Calculated properties

Q: What does MACE-MPA-0 (machine-learned potential) give for RbCuSeTe2 (space group C2/c)?
A: The lowest ω_opt(Γ) (< 0 if imaginary) is 34.15 cm^-1.

Q: What does PBEsol give for AgBiSF2 (space group Cmcm)?
A: The lowest ω_opt(Γ) (< 0 if imaginary) is 34.10 cm^-1.

Task: estimate the SevenNet-l3i5 (machine-learned potential) result for MgHg4O5 (space group I4/m).
Answer: lowest ω_opt(Γ) (< 0 if imaginary) 49.83 cm^-1

Task: estimate the PET-OMat-S (machine-learned potential) result for WRhPtNi (space group I-4m2).
Answer: lowest ω_opt(Γ) (< 0 if imaginary) 123.0 cm^-1

Q: What does PBEsol+D3(BJ) give for CH4 (methane) (space group I-43m) (under an applied pressure of 1.5 GPa)?
A: The lowest ω_opt(Γ) (< 0 if imaginary) is 232.7 cm^-1.

Task: estimate the PBEsol result for A15 V3Au.
Answer: lowest ω_opt(Γ) (< 0 if imaginary) 85.70 cm^-1

Q: What does PET-OMAD-S (machine-learned potential) give for Ta2Co (space group I4/mcm) (-2% biaxial strain in the (110) plane)?
A: The lowest ω_opt(Γ) (< 0 if imaginary) is 94.13 cm^-1.

Task: estimate the PET-MAD-S 1.6 (machine-learned potential) result for HfNb2N (space group P4/nmm) (under biaxial strain of +2% in the (001) plane).
Answer: lowest ω_opt(Γ) (< 0 if imaginary) 66.98 cm^-1